1. gas-phase reaction Mo(NH2)F5 + NH3 → Mo(NH2)2F4 + HF: CCSD(T)//ωB97X-D3(BJ) (remark: the same calculation in ωB97M-V missed its lab check on activation energies; its basis overbinds saddles with such heavy atoms, so the barrier is probably too low) activation enthalpy ΔH‡ at 298 K for the singlet pathway from isolated reactants 30.4 kJ/mol
2. the gas-phase protolysis Si(CH3)3(OH) + H2O → Si(CH3)2(OH)2 + CH4: ωB97M-V//ωB97X-D3(BJ) (remark: this method missed its lab check on activation energies) activation enthalpy ΔH‡ at 298 K for the singlet pathway from isolated reactants 174.6 kJ/mol
3. protolytic cleavage of a ligand from WBr5 by (CH3)2NNH2 yielding W(CH3N(CH3)NH)Br4 and HBr in the gas phase: PW6B95-D3(BJ)//ωB97X-D3(BJ) (remark: the same calculation in ωB97M-V missed its lab check on activation energies; strong spin-orbit coupling is left out) ΔH‡(298 K) relative to separated reactants on the doublet surface -28.5 kJ/mol
4. the gas-phase protolysis MoO2(acac)2 + CH3OH → MoO2(CH3O)(acac) + Hacac, Hacac: acetylacetone (enol), acac: acetylacetonate: ωB97M-V//ωB97X-D3(BJ) (remark: this method missed its lab check on activation energies; the saddle lies below the separated products) activation enthalpy ΔH‡ at 298 K for the singlet pathway from isolated reactants -15.7 kJ/mol
5. ligand redistribution SiH3N(CH3)2(g) + TiCl4(g) → SiH2ClN(CH3)2(g) + TiHCl3(g): ωB97M-V//ωB97X-D3(BJ) (remark: not checked against measurements; the saddle lies below the separated products) activation enthalpy ΔH‡ at 298 K for the singlet pathway from isolated reactants 44.5 kJ/mol
6. gas-phase CH3OH activation by IrCl3 through oxidative addition to yield IrH(CH3O)Cl3: r²SCAN-D4//ωB97X-D3(BJ) (remark: the same calculation in ωB97M-V missed its lab check on activation energies; strong spin-orbit coupling is left out) TS enthalpy relative to isolated reactants (triplet surface, T = 298 K) 7.4 kJ/mol
7. gas-phase protolysis V(N(CH3)2)4 + HCOOH → V(N(CH3)2)3(HCOO) + HN(CH3)2: PBE0-D3(BJ)//ωB97X-D3(BJ) (remark: the same calculation in ωB97M-V missed its lab check on activation energies) ΔH‡(298 K) relative to separated reactants on the doublet surface -34.7 kJ/mol
8. gas-phase reaction Ni(CH2CHCH2)2 + CH3CH2OH → Ni(CH2CHCH2)(CH3CH2O) + CH3CHCH2: PW6B95-D3(BJ)//ωB97X-D3(BJ) (remark: the same calculation in ωB97M-V missed its lab check on activation energies; the saddle lies below the separated products) activation enthalpy ΔH‡ at 298 K for the singlet pathway from isolated reactants 49.2 kJ/mol
9. gas-phase HF activation by Pt(CH3)2 through oxidative addition to yield PtH(CH3)2F: PBE0-D3(BJ)//ωB97X-D3(BJ) (remark: the same calculation in ωB97M-V missed its lab check on activation energies) activation enthalpy ΔH‡ at 298 K for the singlet pathway from isolated reactants 46.4 kJ/mol
10. the gas-phase ligand exchange TaH3Br2 + SiH4 → TaH4Br + SiH3Br: ωB97M-V//ωB97X-D3(BJ) (remark: not checked against measurements; the saddle lies below the separated products) activation enthalpy ΔH‡ at 298 K for the singlet pathway from isolated reactants 69.0 kJ/mol
11. gas-phase reaction NiCl2 + CH3C(O)OH → Ni(CH3C(O)O)Cl + HCl: CCSD(T)//ωB97X-D3(BJ) (remark: the same calculation in ωB97M-V missed its lab check on activation energies; its basis overbinds saddles with such heavy atoms, so the barrier is probably too low) TS enthalpy relative to isolated reactants (triplet surface, T = 298 K) -42.5 kJ/mol
12. gas-phase reaction MoCl2F2 + HF → MoClF3 + HCl: PW6B95-D3(BJ)//ωB97X-D3(BJ) (remark: the same calculation in ωB97M-V missed its lab check on activation energies) TS enthalpy relative to isolated reactants (triplet surface, T = 298 K) 43.1 kJ/mol
13. the gas-phase oxidative addition Ir(EtCp)(CO) + SiH2Cl2 → Ir(SiH2Cl)(EtCp)Cl(CO): PBE0-D3(BJ)//ωB97X-D3(BJ) (remark: the same calculation in ωB97M-V missed its lab check on activation energies; a lower saddle may exist; strong spin-orbit coupling is left out) TS enthalpy relative to isolated reactants (triplet surface, T = 298 K) 3.8 kJ/mol
14. bimolecular gas-phase abstraction step Cl + SiH(CH3)3 → SiH(CH2)(CH3)2 + HCl: CCSD(T)//ωB97X-D3(BJ) (remark: the same calculation in ωB97M-V missed its lab check on activation energies; the saddle lies below the separated products) ΔH‡(298 K) relative to separated reactants on the doublet surface -7.2 kJ/mol
15. ligand redistribution ReF6(g) + SiH2I2(g) → ReF5I(g) + SiH2FI(g): PBE0-D3(BJ)//ωB97X-D3(BJ) (remark: not checked against measurements; strong spin-orbit coupling is left out) ΔH‡(298 K) relative to separated reactants on the doublet surface 97.6 kJ/mol
16. ligand redistribution WH(O)F3(g) + AlH3(g) → WH2(O)F2(g) + AlH2F(g): PW6B95-D3(BJ)//ωB97X-D3(BJ) (ωB97X-V for some structures) (remark: not checked against measurements; the saddle lies below the separated products) activation enthalpy ΔH‡ at 298 K for the singlet pathway from isolated reactants -84.9 kJ/mol